Simulation summary

We ran r2SCAN + spin-orbit coupling on Ni15PtZn4 (P4/mmm) and found that its magnetocrystalline anisotropy K is 0.21 MJ/m³ and its magnetocrystalline anisotropy (MCA) is 0.020 meV per magnetic atom. When MnGe (P63/mmc) is calculated with r2SCAN + spin-orbit coupling, the magnetocrystalline anisotropy K is -0.069 MJ/m³ and the magnetocrystalline anisotropy (MCA) is -0.014 meV per magnetic atom. We ran r2SCAN + spin-orbit coupling on Ni9Ga2Sb (P4/mmm) and found that its magnetocrystalline anisotropy K is -0.086 MJ/m³ and its magnetocrystalline anisotropy (MCA) is -0.0093 meV per magnetic atom. When Ce2Fe2O5S2 (I4/mmm) is calculated with r2SCAN + spin-orbit coupling, the magnetocrystalline anisotropy K is -0.72 MJ/m³ and the magnetocrystalline anisotropy (MCA) is -0.38 meV per magnetic atom.